Calculated properties

Q: What does PBEsol ΔSCF on r2SCAN+rVV10 geometries give for an Al atom (bonded to 3 C, and to O of the surface) of intact adsorbed AlEt3 on amorphous InGaZnO4 with 6.9 OH per nm² (coverage 0.86 per nm²) (remark: its lab check passed, but had no case like this; one small patch, and a learned potential made the glass; the surface is metastable, as it has a lower form; its calibration, in a metal, may not carry over; at best metastable, as a reacted form is lower)?
A: The EB(Al 2p3/2) (adsorbate-free surface E_vac = 0, calibrated to one experimental line) is 76.63 eV.